r²SCAN+rVV10 gives a shorted capacitor of wurtzite Al0.67Sc0.33N (0001) between W(110) electrodes (8 cation planes thick, ordered alloy with zigzag chains of the rarer cation, bcc W strained to fit the film, abrupt single-domain model, with 1/3 N added for each outermost cation at its top interface, polarized away from the top interface) (remark: not checked against measurements) an internal electric field along the film normal (positive along the polarization) of 1.4 MV/cm.

RPBE on r²SCAN+rVV10 geometries gives a ferroelectric o-phase (Pca21) Hf₀.₅Zr₀.₅O₂ (001) layer between two grounded Mo (110) contacts (8 cation planes thick, ordered alloy, bcc Mo strained to fit the film, abrupt single-domain model, polarization counted from cubic fluorite, with Mg in place of all the outermost cations and 1 O removed for each outermost cation at its top interface, polarized away from the top interface) (remark: not checked against measurements; the film became distorted at an interface) an internal electric field along the film normal (positive along the polarization) of -6.4 MV/cm.

TASK on r²SCAN+rVV10 geometries predicts that a shorted capacitor of polar (Pca21) Hf0.5Zr0.5O2 (001) between Ta-ended TaN(111) electrodes (8 cation planes thick, ordered alloy, rock-salt TaN strained to fit the film, abrupt single-domain model, polarization counted from cubic fluorite, with 1/2 O removed and 1/2 N added for each outermost cation at its top interface, polarized away from the top interface) (remark: not checked against measurements; an electrode reconstructed) has an internal electric field along the film normal (positive along the polarization) of 3.3 MV/cm.

RPBE on r²SCAN+rVV10 geometries gives a short-circuited RuAl(110)/Hf₀.₅Zr₀.₅O₂(001)/RuAl(110) capacitor with a ferroelectric Pca2_1 film (8 cation planes thick, ordered alloy, CsCl-type RuAl strained to fit the film, abrupt single-domain model, polarization counted from cubic fluorite, with 1/2 O removed and 1/2 N added for each outermost cation at its top interface, polarized away from the top interface) (remark: not checked against measurements) an internal electric field along the film normal (positive along the polarization) of 0.2 MV/cm.